DFT results

With r2SCAN, we obtain for La4IrIn3 (space group P4/mmm) a μ0M of 0.009 T and a DOS spin polarization at EF of -4 %.